[r²SCAN] BaRu4As12 in Im-3: bulk modulus K = 131 GPa
[r²SCAN] C3OTi4 in R-3m: bulk modulus K = 242 GPa